Li1 S1 Se1 Tl1 (No. 5) | DD-RSH-CAM | calculated widest gap near the Fermi level 2.240 eV | calculated gap between filled and empty levels 2.240 eV
Mo1 Se4 Te4 W3 (No. 187) | rev-vdW-DF2 | calculated widest gap near the Fermi level 0.501 eV | calculated gap between filled and empty levels 0.501 eV
In1 Na3 O8 P2 (No. 12), tin atom occupying a phosphorus lattice site (Sn_P), 1 out of 8 | r²SCAN0 (remark: doubtful) | calculated widest gap near the Fermi level 3.869 eV
Al5 In3 N8 (No. 8), lead atom occupying an indium lattice site (Pb_In) (site 3 of 3), 1 out of 9 | AM05 | calculated widest gap near the Fermi level 1.389 eV | calculated gap between filled and empty levels 0.000 eV